Calculated properties

When an adlayer of OH on Al-terminated D023-ZrAl3(110) (1.47 nm² cell) is calculated with r2SCAN+rVV10//rev-vdW-DF2 (remark: not checked against measurements), the mean energy of formation per adsorbate from H₂O(g) and H₂(g) at 0.7 per nm² is -1.80 eV and the mean energy of formation per adsorbate from H₂O(g) and H₂(g) at 2.0 per nm² is -1.79 eV.
We ran rev-vdW-DF2 on an adlayer of dmap on Al/Cu-terminated θ-CuAl2(101) (1.41 nm² cell, dmap: 1-dimethylamino-2-propoxide) (remark: not checked against measurements; the surface itself rearranges; at best metastable in rev-vdW-DF2; lies above a mixture of thinner and denser layers in rev-vdW-DF2) and found that its average formation energy per adsorbate at a coverage of 2.8 nm⁻², relative to gas-phase CH₄, H₂O, NH₃ and H₂ is 3.18 eV.
We ran RPBE//rev-vdW-DF2 on an adlayer of atomic B on Ir(100) (1.19 nm² cell) (remark: the surface itself rearranges; lies above a mixture of thinner and denser layers in rev-vdW-DF2) and found that its mean energy of formation per adsorbate from BH₃(g) and H₂(g) at 13.4 per nm² is -1.60 eV.
We ran r2SCAN+rVV10//rev-vdW-DF2 on an adlayer of TiCp on Si/Ti-terminated Ti5Si3(0001) (surface cell area 1.44 nm²) (remark: not checked against measurements; run without spin, with rev-vdW-DF2's change with spin added) and found that its E_form per adsorbate (mean, 2.1 nm⁻², reference states Ti(s), CH₄(g), H₂(g)) is 3.80 eV and its E_form per adsorbate (mean, 3.5 nm⁻², reference states Ti(s), CH₄(g), H₂(g)) is 4.29 eV.